formula; symmetry; case; theory; remark; hole mass (harmonic mean over directions) [m_e]
As2P2TlY3Zn; Cmm2, No. 35; -; rev-vdW-DF2; doubtful; 0.833
YSc2InN4; I-4m2; -; LDA; -; 0.320
AsFe2S2Sb; Pc, No. 7; -; GGA-PBE; doubtful; 1.035
Ge3Se4Sn; P2_1/m, No. 11; ultrathin sheet, 2 layers thick; r2SCAN+rVV10; -; 0.227
lead selenite; P2_1/m, No. 11; ultrathin sheet, 3 layers thick; r2SCAN+rVV10; doubtful; 2.284
Mo3Se3Te5W; Pm, No. 6; -; LAK; -; 1.409
InN6Sc3Y2; Cm, No. 8; -; GGA-PBEsol; -; 0.547
1T-tin(IV) selenide; P-3m1, No. 164; ultrathin sheet, 1-layer; MS2; -; 0.377